| Crystal | Symmetry | Method | Result |
|---|---|---|---|
| KCuBr3 | P21/c | r2SCAN+U+rVV10 | energy above hull 0.0 meV/atom; density 4.18 g/cm³ |
| LiAgSrCl4 | Imma | r2SCAN+rVV10 | hole mass (along b) 3.2 m_e; hole mass (along c) 3.5 m_e; hole mass (along a) 7.3 m_e |
| NiCu5Zn6 | Immm | r²SCAN | mean Bader charge (Ni) -0.30 e; mean Bader charge (Cu) -0.16 e; mean Bader charge (Zn) 0.18 e |
| Gd3NiPdAgIn3 | P-6 | r²SCAN | volume 22.1 Å³ per atom |